DFT results

Hg3CdSSeTe2 (space group Cm)
functional: PET-OMAD-S (machine-learned potential)
frequency of the highest optical mode at Γ in the computed cell: 241.7 cm-1
energy relative to the composition-weighted average of Cd4SSeTe2 and Hg4SSeTe2 in their P-42m forms: 2.701 meV atom⁻¹

MgSiSe3 (space group R-3)
functional: SevenNet-0 (machine-learned potential)
frequency of the highest optical mode at Γ in the computed cell: 346.7 cm-1

CsSiH2 (space group C2)
functional: DFT-r2SCAN
frequency of the highest optical mode at Γ in the computed cell: 1936 cm-1

Hg3CdTe4 (space group I-42m)
functional: DFT-r2SCAN
frequency of the highest optical mode at Γ in the computed cell: 146.5 cm-1

Pt4Se3S (space group I-42m)
functional: DFT-r2SCAN
frequency of the highest optical mode at Γ in the computed cell: 378.5 cm-1
energy relative to the composition-weighted average of PtS and PtSe in their P42/mmc forms: 14.79 meV atom⁻¹

Sn2Pb2Se2STe (space group Pmmm)
functional: MACE-MPA-0 (machine-learned potential)
frequency of the highest optical mode at Γ in the computed cell: 160.2 cm-1

Ca2ICl3 (space group Cm)
functional: r2SCAN+D3(BJ)
frequency of the highest optical mode at Γ in the computed cell: 277.4 cm-1
energy relative to the composition-weighted average of CaI2 and CaCl2 in their R-3m forms: 15.55 meV atom⁻¹

rhombohedral KNbO3 (space group R3m)
functional: DFT-PBEsol
frequency of the highest optical mode at Γ in the computed cell: 887.9 cm-1